DFT results

| Formula | Case | Functional | Remark | Standard Gibbs energy change at 25 °C [kJ/mol] |
|---|---|---|---|---|
| the aqueous conversion of [V(NH2OH)(H2O)5]³⁺ (octahedral, triplet, ligand bound by 1 O on N, protonated at amine N) to [V(NH2OH)(H2O)6]³⁺ (capped trigonal prismatic, triplet, ligand bound by 1 O on N, protonated at amine N) | balanced by liquid water; ligand, in any protonation state: hydroxylamine | LC-ωPBE-D3(BJ)/SMD//B3LYP-D4 with no outer waters | not checked against measurements | 45.8 |
| aqueous-phase transformation of octahedral [InBr<sub>2</sub>(H<sub>2</sub>O)<sub>4</sub>]⁺ (S = 0) into trigonal bipyramidal [InBr<sub>2</sub>(H<sub>2</sub>O)<sub>3</sub>]⁺ (S = 0) | stoichiometry completed with H₂O(l) | PBE0-D3(BJ)/SMD//B3LYP-D4 with no outer waters | not checked against measurements | 13.4 |